Simulation summary

orthorhombic Cd5S2Se2Te [Imm2] | PET-OMAD-S (machine-learned potential) | volume per atom: 27.8 Å³ per atom